CH3C(CH)O + O → CH3C(C)O + OH reaction with all species adsorbed on Mo(321) by r²SCAN+rVV10//rev-vdW-DF2 (remark: not checked against measurements) -> reaction energy relative to isolated adsorbed species, without coadsorbate interactions 0.01 eV
O3 on bare beta-Si3N4(0001), intact molecule, surface coverage 0.67 nm^-2 by RPBE-D3//r²SCAN+rVV10 (remark: not checked against measurements; the surface is metastable, as it has a lower form; at best metastable, as a reacted form is lower in r2SCAN+rVV10) -> adsorption energy (negative if bound) -2.67 eV
a-InGaZnO4 model prepared by cooling at 270 K/ps, O atom (neighbours Ga at 1.87 Å (which has 4 O), In at 2.12 Å (4 O), In at 2.16 Å (5 O); 2.61 Å from the defect) at an O vacancy holding one H (charge +1; as H on metal; the missing O was bonded to 2 In, 1 Ga and 1 Zn; nearest metals Ga at 1.8 Å, In at 2.2 Å, In at 2.3 Å, Zn at 2.4 Å and In at 3.6 Å) by DFT (r2SCAN) (remark: not checked against measurements; a learned potential made the glass; without the cell's charged background, about 0.2 eV higher per unit of positive charge; with the core hole its sign may differ) -> ΔEB(O 1s, initial state) with respect to the pristine-film O average 0.68 eV, O 1s binding energy shift in the initial-state approximation, relative to the same atom without the defect 0.64 eV
free pair of neutral copper and iodine atoms, lowest-energy state found, with respect to the isolated atoms by scalar-relativistic PBE0 (remark: not checked against measurements) -> interaction energy ΔE_int at 2.2 Å -2.888 eV
gas-phase reaction Pt(PF3)2 → Pt(PF3) + PF3 by ωB97M-V//PBE0-D3(BJ) (remark: not checked against measurements) -> bond strength as the dissociation enthalpy at T = 298 K 171.3 kJ mol⁻¹, G(products) − G(reactants) at 298 K and 1 bar 128 kJ mol⁻¹, G(products) − G(reactants) at 500 K and 1 bar 96 kJ mol⁻¹, G(products) − G(reactants) at 700 K and 1 bar 64 kJ mol⁻¹
Au adatom on free-standing 1L 1H-WSe2 with one V_W point defect by HSE06+rVV10 on r²SCAN+rVV10 geometries (remark: the same calculation in r2SCAN+rVV10 missed its lab check) -> binding energy at the global-minimum site with respect to the free atom, positive if bound 4.14 eV, penetration transition-state energy vs. free atom -3.85 eV, ΔE at the most stable site, relative to an adatom on the defect-free sheet -3.33 eV, energy at the through-sheet saddle point with respect to an adatom on the defect-free sheet -3.04 eV
S_Se in free-standing monolayer 2H-WSe2 by r²SCAN+rVV10 (remark: a lower bound, as the guest's own compounds aren't counted; not checked against measurements) -> uncharged-defect formation energy (W-rich, μ_S from bulk α-S) -1.27 eV, uncharged-defect formation energy (Se-rich, μ_S from bulk α-S) -0.46 eV
diamond cubic Si in Fd-3m, Zn on Si's site next to interstitial F, charge 0, spin 1/2, about Cs symmetry, nucleus: Si with 1 Zn at 2.32 Å and 3 Si at 2.32 to 2.35 Å, 4.12 Å from the atom with the most spin, mean of 2 alike by PBEsol on HSE06 geometries (remark: the isotropic part lacks core polarization) -> isotropic HFCC of ²⁹Si -7.18 MHz, anisotropic ²⁹Si hyperfine constant b (A∥ = a + 2b) -4.76 MHz
clean GaN(10-10) surface, surface Ga atom (bonded to 4 N; 0.8 Å below the surface's top heavy atom; one of 6 alike) by PBEsol ΔSCF on r²SCAN+rVV10 geometries (remark: its lab check passed, but had no case like this) -> XPS chemical shift of Ga 2p3/2 from the substrate component -0.31 eV
gaseous PH2(NHMe), name: (methylamino)phosphine by ωB97M-V//ωB97X-D3(BJ) -> contribution of nitrogen 2p atomic orbitals to the molecular orbital that loses an electron on vertical ionization 71 %, contribution of hydrogen 1s atomic orbitals to the molecular orbital that loses an electron on vertical ionization 21 %, r_rms (ionized orbital, vertical ionization) 1.5 Å
Ga in place of one W atom in the top plane of the W(110) surface by r²SCAN+rVV10 on rescaled rev-vdW-DF2 geometries (remark: the same calculation in rev-vdW-DF2 missed its lab check on pure metals) -> formation energy of substitutional Ga at the W site relative to GaH3(g) − 3/2 H2(g) and W(s) -2.54 eV, energy of segregation from the corresponding site 4.4 Å deep to this site (negative if favorable) -1.73 eV
MnP-type NiSi(010) capped with a thin melt-quenched Si3N4 layer, layer with 49 atoms nm⁻², mean of 2 structures, cell cross-section 114 Å² by PBEsol + Boltzmann transport (remark: the same calculation in r2SCAN missed its lab check on pure metals; a learned potential made the layer) -> surface diffuseness 1 − p (0 = fully specular) 0.892, surface-scattering contribution to the resistivity–thickness product per surface, thick-film limit, averaged over current directions 19.40 μΩ cm nm, (ρ − ρ_bulk)·d per surface of a thick film, current parallel to [100] 14.82 μΩ cm nm, (ρ − ρ_bulk)·d per surface of a thick film, current parallel to [001] 23.97 μΩ cm nm
CCO(a) → C2(a) + O(a) on the Ru(10-11) facet by harmonic transition-state theory on RPBE//rev-vdW-DF2 -> base-10 logarithm of the forward reaction rate constant in s⁻¹ at 200 °C -7.0, base-10 logarithm of the forward reaction rate constant in s⁻¹ at 300 °C -3.7, base-10 logarithm of the forward reaction rate constant in s⁻¹ at 400 °C -1.4, log10 of the site-normalized backward rate constant in s⁻¹ at unit coverages, 300 °C -1.6
aqueous conversion of [ZrCl(OH)4(H2O)]⁻ (distorted octahedral, singlet) to [ZrCl(OH)4]⁻ (trigonal bipyramidal, singlet), any H2O consumed or released counted as liquid water by r²SCAN-D4/SMD//B3LYP-D4 with no outer waters (remark: not checked against measurements) -> standard Gibbs free energy change at 25 °C 2.8 kJ mol⁻¹
gaseous Rh(hfac), name: (hexafluoroacetylacetonato)rhodium by ωB97M-V//ωB97X-D3(BJ) (remark: not checked against measurements; a ground state's spin is unsure) -> IE_v 8.71 eV, adiabatic ionisation energy 8.15 eV, EA_vert 1.37 eV
amorphous 1:1:2 indium-gallium-zinc oxide, Ga atom (bonded to 4 O at 1.83 to 1.86 Å), defect-free quenched configuration #6 by HSE06 on r²SCAN geometries (remark: such values missed their lab check; a learned potential made the glass) -> ⁷¹Ga quadrupole coupling constant (C_Q) -14.6 MHz